DFT results

| formula | symmetry | system | method | remark | largest spin moment on one atom [μB] |
|---|---|---|---|---|---|
| tetragonal Rb2LiDyBr6 | P4/mmm | - | SOGGA11 | - | 4.727 |
| cubic Ba2CrNbO6 | Fm-3m | - | TM | not the ground state | 2.688 |
| monoclinic Na3NiF6 (sodium hexafluoronickelate(III)) | P2_1/c | - | DFT-r2SCAN | - | 0.865 |
| monoclinic Sc2CrF8 | C2/m | (110) slab, 5.1 Å film | DFT-HSE06 | - | 3.318 |